First-principles data

tetragonal Sr2CuO2Te [P4/mmm, no. 123]; DFT (PBE); calculated band gap: 0.00 eV
monoclinic PdIrCo2Si4 [Pm, no. 6], superlattice, 2/2 stacking; DFT (PBE); volume: 13.2 Å^3/atom